Simulation summary

formula & symmetry & theory & result \\
\hline
RhFeLaGe$_2$ & I-4m2 & r²SCAN & bulk modulus 111 GPa \\
Li$_4$Mn$_3$SnP$_4$O$_{16}$ & Pm & r²SCAN+U & μ_0M_s 0.18 T \\
Ga$_4$BeRh$_5$ & P4/mmm & r²SCAN & average Bader volume per Rh atom 16.9 Å³; average Bader volume per Be atom 2.6 Å³; average Bader volume per Ga atom 10.5 Å³ \\
Pd$_2$MnO$_6$ & Pnnm & r²SCAN shifted to the HSE06 gap & n (E ∥ a, λ = 589 nm) 3.80; real part of the refractive index for E ∥ b at 589 nm 3.94; refractive index n$_c$ at 589 nm 4.14 \\
Na2PbTeSe & Cmcm & r²SCAN+rVV10 & valence-band separation E$_{v1}$ − E$_{v2}$ 0.93 eV \\
TiYBO$_5$ & C2/c & r²SCAN & O 2p orbital occupancy per atom 4.9; O 2p-band center vs. VBM (occupied states) -2.39 eV \\
AlCo$_2$Nd$_2$ & Immm & r²SCAN & real permittivity ε′ at 633 nm -3.6; dielectric loss factor ε″ at 633 nm wavelength 20 \\
InPt$_4$Ca$_2$Si$_3$ & P-4m2 & r²SCAN & ε$_2$ at 0.5 eV excluding the intraband (Drude) term 83; ε$_2$ at 0.75 eV excluding the intraband (Drude) term 60; ε$_2$ at 1 eV excluding the intraband (Drude) term 44; ε$_2$ at 1.25 eV excluding the intraband (Drude) term 25; ε$_2$ at 1.5 eV excluding the intraband (Drude) term 17; ε$_2$ at 2 eV excluding the intraband (Drude) term 13 \\